DFT results

DD-PBE0 on HSE06 geometries gives a Zr self-interstitial (Zr_{i}) in baddeleyite (ZrO2) (charge +3, spin 1/2, about C1 symmetry, nucleus: Zr with 7 O at 2.03 to 2.38 Å and 1 Zr at 2.57 Å, part of the defect and with the most spin) (remark: not checked against measurements) a ⁹¹Zr nuclear quadrupole coupling constant (NQCC) of -71.9 MHz.
PBEsol on HSE06 geometries predicts that a complex of a vacant O site and a vacant O site (VO–VO) in ordered Hf0.5Zr0.5O2 [No. 7] (polar orthorhombic phase, Hf and Zr in alternate (001) planes, charge -1, spin 1/2, on the O site with 2 Hf and 2 Zr at a mean 2.19 Å and the O site with 2 Hf and 2 Zr at a mean 2.19 Å, about C1 symmetry, nucleus: Zr with 6 O at 2.09 to 2.33 Å, 3.44 Å from the atom with the most spin) (remark: not checked against measurements; this charge is never the stable one) has a ⁹¹Zr nuclear quadrupole coupling constant (NQCC) of -20.2 MHz.